| Crystal | Space group | Functional | Enthalpy of mixing ΔH_mix from the R3c end members BiAlO3 and BiScO3 [meV/atom] |
|---|---|---|---|
| rhombohedral AlScBi2O6 | R3 | MS1 | 8.982 |